{"compound": "cubic BaS(100)/SiC(110) (F-43m) junction", "method": "r²SCAN+rVV10", "W_sep [J/m^2]": 1.22, "closest atomic contact across the interface [angstrom]": 2.45, "interfacial dipole [eV]": -2.75}
{"compound": "tetragonal InGaAs₂(100) [zincblende (110)]/cubic GaAs(110) heterostructure", "method": "r²SCAN+rVV10 with HSE06 band edges", "valence band discontinuity ΔE_v (positive if higher in InGaAs₂) [eV]": 0.139, "conduction band discontinuity ΔE_c (positive if higher in InGaAs₂) [eV]": -0.607}
{"compound": "I4/mmm CaO2(001) on P42/mnm MgSb2O6(001), fit 2", "method": "r²SCAN+rVV10", "W_sep [J/m^2]": 1.24, "closest atomic contact across the interface [angstrom]": 2.37, "interfacial dipole [eV]": -1.55}
{"compound": "amorphous Al0.7Ti0.3O1.65 on GaN", "method": "r²SCAN with hybrid band edges", "remark": "a learned potential made the glass", "valence band discontinuity (barrier for holes from GaN into Al₀.₇Ti₀.₃O₁.₆₅) [eV]": 1.26}
{"compound": "orthorhombic YGe₃(010)/cubic HfN(100) junction", "method": "r²SCAN+rVV10", "W_sep [J/m^2]": 2.16, "closest atomic contact across the interface [angstrom]": 2.71, "work function difference (YGe₃ minus HfN) [eV]": 2.82}
{"compound": "HfN₆Ta₃ (30-1)", "space_group": "P2₁/m", "method": "r2SCAN", "E_surf [J/m^2]": 1.1}
{"compound": "R-3 CaSnO3(0001) on Fm-3m PbTe(111)", "method": "r²SCAN+rVV10", "W_sep [J/m^2]": 0.760, "closest atomic contact across the interface [angstrom]": 2.28, "interfacial dipole [eV]": -2.58}
{"compound": "polar orthorhombic hafnia-structured ZrO₂(100)–Ta(110) interface", "method": "r²SCAN+rVV10 with HSE06 band edges", "barrier height Φ_Bn [eV]": 1.28}
{"compound": "hexagonal AlN(10-10)/orthorhombic Ca₂Sn(100) junction", "method": "r²SCAN+rVV10", "W_sep [J/m^2]": 1.54, "closest atomic contact across the interface [angstrom]": 2.41, "interfacial dipole [eV]": 0.700}
{"compound": "cubic BaS(100)/cubic SrS(100) junction", "method": "r²SCAN+rVV10", "W_sep [J/m^2]": 0.334, "closest atomic contact across the interface [angstrom]": 3.37, "interfacial dipole [eV]": -0.0539}
{"compound": "cubic ZnS(111)A/rhombohedral SbI₃(0001) junction", "method": "r²SCAN+rVV10", "closest atomic contact across the interface [angstrom]": 2.32}
{"compound": "tetragonal IrO₂(101)/hexagonal ZrNi₃(0001) junction, fit 2", "method": "r²SCAN+rVV10", "W_sep [J/m^2]": 3.81, "closest atomic contact across the interface [angstrom]": 1.91, "work function difference (IrO₂ minus ZrNi₃) [eV]": 0.659}
{"compound": "PbTiO₃/CaSn₀.₅Ge₀.₅O₃ heterojunction, pseudomorphic on CaTiO₃(001)", "method": "a dielectric-dependent hybrid + spin-orbit coupling", "valence band discontinuity ΔE_v (positive if higher in PbTiO₃) [eV]": 2.10, "theoretical bandgap of PbTiO₃ [eV]": 2.16, "theoretical bandgap of CaSn₀.₅Ge₀.₅O₃ [eV]": 5.02}
{"compound": "2D heterostructure Mo₀.₅W₀.₅Se₂/WS₂", "method": "r²SCAN+rVV10 with HSE06 band edges", "remark": "this method failed a lab check: barrier for holes", "valence band discontinuity ΔE_v (positive if higher in WS₂) [eV]": -0.399}
{"compound": "cubic LiCl(100)/orthorhombic Sr₃SiO(010) junction", "method": "r²SCAN+rVV10", "W_sep [J/m^2]": 0.511, "closest atomic contact across the interface [angstrom]": 1.80, "interfacial dipole [eV]": -0.695}
{"compound": "hexagonal ZrO", "space_group": "P-62m", "method": "HSE06", "theoretical band gap [eV]": 0.0}
{"compound": "cubic NaI(110)/tetragonal GeO₂(110) heterostructure, fit 2", "method": "r²SCAN+rVV10 with HSE06 band edges", "valence band discontinuity ΔE_v (positive if higher in NaI) [eV]": 1.88, "conduction band discontinuity ΔE_c (positive if higher in NaI) [eV]": 2.60}
{"compound": "P6/mmm YCu5(0001) on I41/amd YPO4(110)", "method": "r²SCAN+rVV10 with HSE06 band edges", "remark": "this method failed a lab check: a barrier's change between two metals on one substrate", "barrier height Φ_Bn [eV]": 2.76, "barrier height Φ_Bp [eV]": 5.11}
{"compound": "cubic Cu(111)/rhombohedral PdCoO₂(0001) junction", "method": "r²SCAN+rVV10", "W_sep [J/m^2]": 4.29, "closest atomic contact across the interface [angstrom]": 2.38, "work function difference (Cu minus PdCoO₂) [eV]": 0.477}
{"compound": "monolayer WSe2 on Sb(0001)", "method": "r²SCAN+rVV10 with HSE06 band edges", "remark": "this method failed a lab check: a barrier's change between two contacts, against spectra", "barrier height Φ_Bn [eV]": 0.627, "barrier height Φ_Bp [eV]": 1.12}
{"compound": "Ga₂GeP₄Zn (211)", "space_group": "I-42m", "method": "r2SCAN", "E_surf [J/m^2]": 1.0}
{"compound": "tetragonal GeO₂(101)/rhombohedral MgTiO₃(0001) heterostructure", "method": "r²SCAN+rVV10 with HSE06 band edges", "valence band discontinuity ΔE_v (positive if higher in GeO₂) [eV]": -2.23, "conduction band discontinuity ΔE_c (positive if higher in GeO₂) [eV]": -3.74}
{"compound": "rhombohedral TeO₃(10-11)/tetragonal Ca₄Sb₂O(001) heterostructure", "method": "r²SCAN+rVV10 with HSE06 band edges", "valence band discontinuity ΔE_v (positive if higher in TeO₃) [eV]": -3.10, "conduction band discontinuity ΔE_c (positive if higher in TeO₃) [eV]": -1.32}
{"compound": "ML MoSi₂N₄ in contact with VS₂", "method": "r²SCAN+rVV10", "energy per unit area to separate the interface into unrelaxed slabs [J/m^2]": 0.314, "interlayer spacing at the contact [angstrom]": 3.27, "contact work function [eV]": 5.77, "vacuum level change (sheet-covered minus bare surface) [eV]": -0.366}
{"compound": "Fm-3m Au(110) on P-4m2 AlInAs2(100) [zincblende (110)]", "method": "r²SCAN+rVV10 with HSE06 band edges", "remark": "this method failed a lab check: a barrier's change between two metals on one substrate", "barrier height Φ_Bn [eV]": 0.693, "barrier height Φ_Bp [eV]": 0.705}
{"compound": "Ca₂O₄Pb", "space_group": "Pbam", "method": "r2SCAN", "shear modulus μ [GPa]": 59, "modulus of elasticity in tension [GPa]": 152}
{"compound": "bixbyite-structured In₂O₃(110)–Ru(0001) interface", "method": "r²SCAN+rVV10 with HSE06 band edges", "barrier height Φ_Bn [eV]": -0.221}
{"compound": "P42/mnm MgF2(110) on P-4m2 HgCdTe2(100) [zincblende (110)], fit 2", "method": "r²SCAN+rVV10 with HSE06 band edges", "valence band discontinuity ΔE_v (positive if higher in MgF₂) [eV]": -5.63, "conduction band discontinuity ΔE_c (positive if higher in MgF₂) [eV]": 3.57}
{"compound": "cubic RuAl(100)/monoclinic HfO₂(11-1) junction", "method": "r²SCAN+rVV10", "closest atomic contact across the interface [angstrom]": 1.98, "interfacial dipole [eV]": 0.0988}
{"compound": "hexagonal AlN(10-10)/orthorhombic Cu₂ZnSiS₄(110) junction", "method": "r²SCAN+rVV10", "W_sep [J/m^2]": 0.954, "closest atomic contact across the interface [angstrom]": 1.98, "interfacial dipole [eV]": -0.740}
{"compound": "4H-SiC covered by a-Si₀.₇Lu₀.₃O₁.₁₃N₀.₄₈", "method": "r²SCAN with hybrid band edges", "remark": "a learned potential made the glass", "valence band discontinuity (barrier for holes from 4H-SiC into Si₀.₇Lu₀.₃O₁.₁₃N₀.₄₈) [eV]": 1.30}
{"compound": "P42/mnm TiO2(110) on I41/amd ZrSiO4(100)", "method": "r²SCAN+rVV10", "W_sep [J/m^2]": 0.744, "closest atomic contact across the interface [angstrom]": 2.11, "interfacial dipole [eV]": 0.395}